Q: What does PBEsol on HSE06 geometries give for the model's 7 Hf atoms bonded to seven O in the amorphous HfO2 in a stack of HfO<sub>2</sub>/nitrided SiO<sub>2</sub> bilayer on a (001)-oriented silicon substrate (remark: atoms' shifts narrowly missed their lab check; one small model of the interface; the frozen core made Hf's shifts 21% too large in test molecules)?
A: The mean initial-state Hf 4f binding-energy shift (relative to the mean line inside the amorphous HfO2) is 0.14 eV, the lowest initial-state Hf 4f binding-energy shift (relative to the mean line inside the amorphous HfO2) is -0.27 eV and the highest initial-state Hf 4f binding-energy shift (relative to the mean line inside the amorphous HfO2) is 0.46 eV.